At the HSE06 level, a tungsten-for-aluminum substitution in AlN (charge -1, spin 2, about Cs symmetry, nucleus: W with 4 N at 2.03 to 2.17 Å, part of the defect and with the most spin) (remark: transition-metal guests' couplings missed their lab check; sensitive to the k-mesh; much of the isotropic part may be the PAW potential's error; the PAW potential made test molecules' isotropic parts too large; the orbital term is left out, and may be large; the isotropic part lacks core polarization; in a test radical the isotropic part was over 25% off the all-electron value) shows a ¹⁸³W Fermi contact coupling a_iso of -18.3 MHz.

At the DD-PBE0 on HSE06 geometries level, Al on Hf's site next to W on Hf's site in monoclinic HfO2 (P21/c) (charge 0, spin 1/2, about C1 symmetry, nucleus: W with 7 O at 1.93 to 2.20 Å, part of the defect and with the most spin) (remark: transition-metal guests' couplings missed their lab check; much of the isotropic part may be the PAW potential's error; the PAW potential made test molecules' isotropic parts too large; the orbital term is left out, and may be large; the isotropic part lacks core polarization) shows a ¹⁸³W Fermi contact coupling a_iso of -197 MHz.